Simulation summary

| Compound | Symmetry | Method | Remark | Result |
|---|---|---|---|---|
| tetragonal ScLaCd6 | P4/mmm | HSE | - | computed band gap 0.00 eV |
| FeSi | Pm-3m | GGA-PBEsol | doubtful | mean Fermi velocity 1.659 10⁵ m/s |